Computed values

compound	space group	method	cell parameter a [Å]	lattice constant c [Å]	calculated density [g/cc]	average nearest-neighbor distance [Å]	smallest first-neighbour distance of oxygen [Å]	longest center-to-vertex distance in the O coordination polyhedron [Å]	experimental value
SrTiO3	R3m	GGA-PBE	5.581	6.860	4.939	2.058	1.898	2.060	SrTiO3 (cubic perovskite, Pm-3m): density = 5.18 g/cm³ (298 K)